CdMgCs2As2 (space group No. 115) was studied in PBEsol+D3(BJ), where its average electron effective mass equals 0.22 m₀. CdAsO2Cl (space group No. 11) was studied in DFT-r2SCAN, where its average electron effective mass equals 0.77 m₀. Bi2MgSrNa2 (space group No. 115) was studied in mBJ, where its average electron effective mass equals 0.12 m₀. Within DFT (LDA), AuCaSrSb (space group No. 216) is found to have an average electron effective mass of 0.12 m₀. Within DFT-r2SCAN, Cd2Zn2SeS2Te (space group No. 8) is found to have an average electron effective mass of 0.15 m₀. NaAgTe (space group Cmme) was studied in DFT-HSE06, where its average electron effective mass equals 0.39 m₀. GaAl4N2P3 (space group I-4m2) was studied in DFT-r2SCAN (remark: doubtful: the gap is so narrow that the bands may be inverted), where its average electron effective mass equals 0.15 m₀. Within DFT (LDA), Ti2Ni2GeSi (space group R3m) is found to have an average electron effective mass of 0.86 m₀. Within r2SCAN+D3(BJ), YLaAg2Se4 (space group No. 10) (remark: doubtful) is found to have an average electron effective mass of 0.90 m₀. Within DFT (LDA), ordered Sc0.5Al0.5N (space group No. 166) is found to have an average electron effective mass of 0.33 m₀. Na2LiAc3Sb3H3 (space group R32) was studied in AK13, where its average electron effective mass equals 0.33 m₀. Within DFT (LDA), Sr5BaO6 (space group No. 189) is found to have an average electron effective mass of 0.67 m₀. Within DFT-r2SCAN, GaInCu2MgS5 (space group No. 8) is found to have an average electron effective mass of 0.17 m₀. Cu2MgSiS2Te2 (space group Fmm2) was studied in HSE12+SOC, where its average electron effective mass equals 0.28 m₀. Cs2LaBiS4 (space group P2/m) was studied in r2SCAN+D4, where its average electron effective mass equals 0.41 m₀. Within DFT-PBEsol, LiNaSeO4 (space group No. 82) is found to have an average electron effective mass of 0.67 m₀. magnesium germanium nitride (space group No. 122) was studied in DFT-HSE06, where its average electron effective mass equals 0.25 m₀. ordered Cd0.4Zn0.6Te (space group No. 119) was studied in r2SCAN+D3(BJ), where its average electron effective mass equals 0.11 m₀. HgInF3 (space group No. 221) was studied in DFT-PBEsol, where its average electron effective mass equals 0.64 m₀. SnSr4Se5 (space group No. 166) was studied in DFT-PBEsol, where its average electron effective mass equals 0.27 m₀. InSnRbBr5Cl (space group No. 1) was studied in DFT-PBEsol, where its average electron effective mass equals 0.88 m₀. Within mBEEF, PbLiP (space group No. 129) is found to have an average electron effective mass of 0.19 m₀. CsLiZnS2 (space group C2/c) was studied in DFT-PBEsol, where its average electron effective mass equals 0.28 m₀. ZnHg2CdS4 (space group No. 121) was studied in DFT-PBEsol, where its average electron effective mass equals 0.05 m₀. Within OFR2, Pb5Se4Te (space group R-3m) (remark: doubtful) is found to have an average electron effective mass of 0.15 m₀. Bi2Mg2RbK (space group No. 99) was studied in DFT (LDA), where its average electron effective mass equals 0.05 m₀. Sr2LiO6I (space group No. 148) was studied in rMGGAC, where its average electron effective mass equals 0.75 m₀. Within vdW-DF2, CdCa3O4 (space group No. 47) is found to have an average electron effective mass of 0.35 m₀. Within DFT-PBEsol, BiBaO2I (space group No. 107) is found to have an average electron effective mass of 0.46 m₀. BaLi2Te2 (space group No. 164) was studied in DFT-PBEsol (remark: doubtful), where its average electron effective mass equals 0.57 m₀. Within OFR2, Hg2SiGeP4 (space group I-4) is found to have an average electron effective mass of 0.07 m₀. chalcopyrite lithium gallium selenide was studied in rSCAN, where its average electron effective mass equals 0.27 m₀.